DFT results

crystal; symmetry; system; functional; result
phosphorus (P); -; 2D sheet; r²SCAN+D4; "calculated largest gap near EF 1.034 eV; calculated energy of the lowest unoccupied state relative to the highest occupied state 1.034 eV"
niobium(III) oxide (Nb2O3); R-3; (0001) facet, 9.6 Å thick film; DFT (PBEsol); electron affinity χ 4.54 eV